Calculated properties

At the HISS level, P vacancy point defect near the junction of GaAs(001) and In0.5Ga0.5P lattice-coherent with it in the plane (z = 6.3 Å into In0.5Ga0.5P, with z = 0 at interface 1, site surrounded by 2 Ga and 2 In nearest neighbours) (remark: one site in one model; includes a wider rearrangement of the stack; the same calculation in HSE06 missed its lab check) shows an ε(-1/-3) − E_VBM, GaAs of 1.52 eV. At the HSE level, an As vacancy near the interface of Al2O3 on Ga-terminated GaAs(001) (7.6 Å into the GaAs from interface 1, the upper cation-terminated (001) face of GaAs against Al2O3, at a site bonded to 4 Ga) (remark: one site in one model; this method missed its lab check) shows an ε(+1/-1) − E_VBM, GaAs of 0.67 eV, an energy from the +1/-1 defect transition level up to the GaAs CBM of 0.58 eV, an Et − Ev (+1/-1), a-Al2O3 of 3.40 eV and a conduction band minimum of amorphous Al2O3 minus the (+1/-1) charge transition level of 2.04 eV. At the TASK level, a near-interface interstitial H atom in the HfO2-on-GaAs(110) stack (6.2 Å into the GaAs from interface 2, the lower (110) face of GaAs against HfO2, bonded to 1 As + 1 Ga at charge +1, bonded to 1 Ga at charge -1) (remark: one site in one model; its depth differs with its charge; the same calculation in HSE06 missed its lab check) shows an ε(+1/-1) − E_VBM, GaAs of 0.72 eV. At the r²SCAN level, an As vacancy near the interface of pseudomorphic Al0.25Ga0.75As on GaAs(001) (distance from interface 1 into GaAs = 0.7 Å, 4 bonds to Ga) (remark: one site in one model; a metastable level in HSE06; the same calculation in HSE06 missed its lab check) shows an ε(+1/0) − E_VBM, GaAs of 0.48 eV and an ε(0/-1) − E_VBM, GaAs of 0.41 eV.